{"compound": "ZrTi₄N", "space_group": "C2/c, monoclinic", "method": "r²SCAN", "magnetization M [Bohr magnetons per atom]": 0.00}